Compound & System & Theory & Wiberg bond order from Zn to the ligand's carbonyl O & Lowest Zn–OH2 Wiberg bond index & Maximum Zn–OH₂ Wiberg bond index \\
\hline
[Zn(C$_5$H$_7$O$_2$)(H$_2$O)$_4$]+ in aqueous media & octahedral, singlet, ligand bound by 2 carbonyl O; ligand, in any protonation state: acetylacetonate & ωB97M-V/SMD//B3LYP-D4 with no outer waters & 0.14 & 0.09 & 0.10 \\